According to vdW-DF3-opt2, β-Nb2C has a N(E) within ~0.4 eV of EF of 0.502 states/eV per atom.
According to SCAN+rVV10, a neutral vacant Sb site in SnCuSbSe3 (P2_1/m, No. 11) (24-atom host supercell, chemical potentials taken from the elemental phases) (remark: doubtful: it includes the strain energy of another functional's geometry) has a defect formation energy of 0.59 eV.